rev-vdW-DF2 gives c-[C(C(C)(CH$_3$))CCHC(CH$_3$)(O)CHCH]* + O* → c-[C(C(C)(CH$_2$))CCHC(CH$_3$)(O)CHCH]* + OH* on Ru(10-11) a stretched C-H bond length in the TS geometry (bond breaking) of 1.45 Å, a length of the forming H-O bond in the transition state of 1.18 Å, an imaginary frequency of the transition state (magnitude, rigid slab) of 1249 cm-1, a net Bader charge of the adsorbate at the transition state of -2.20 e and a zero-point energy contribution to the forward activation barrier of -0.14 eV.